r2SCAN predicts that Mg2OTe in Pmmn, No. 59 has a net moment of 0.0 μB/atom.